Computed values

formula	space group	system	functional	remark	result
CrPO4	No. 74	-	HSE06	-	optical permittivity ε_opt 3.16; refractive index n 1.78; refractive index anisotropy (Δn) 0.081; below-gap reflectance 0.078; electronic polarisability 7.11 Å³ per formula unit
ordered Cd0.8Zn0.2S	No. 160	at a temperature of 300 K	r2SCAN	-	median mean free path (MFP) of heat-conducting phonons 100 nm; median group velocity of heat-carrying phonons 2.0 km/s; median relaxation time τ of the heat carriers 47 ps
InTe	No. 160	holes	r2SCAN + SOC	The undoped crystal's own electrons and holes change the coefficient by 10 μV/K or more up to 10¹⁸ per cm³ at 900 K, and the second set's often at heavier doping and lower temperature too. Those values hang on the gap, and on giving electrons and holes the same relaxation time. r2SCAN usually makes a gap too narrow. HSE06 gives these bands a gap of 0.90 eV	Seebeck coefficient S at T = 300 K and doping concentration 1e+18 cm⁻³ 345 uV/K; Seebeck coefficient S at T = 300 K and doping concentration 1e+19 cm⁻³ 166 uV/K; Seebeck coefficient S at T = 300 K and doping concentration 1e+20 cm⁻³ 53 uV/K
CuAlSeS	No. 9	at a temperature of 600 K	r2SCAN	-	lattice thermal conductivity 2.6 W/m-K; κL (isotopically pure) 2.6 W/m-K; lattice contribution to the thermal conductivity with 100 nm grains 1.5 W/m-K; lattice contribution to the thermal diffusivity 1.3 mm²/s; CV 2.02 MJ/(m³ K); specific-heat-weighted anharmonic phonon linewidth in percent of frequency 5.6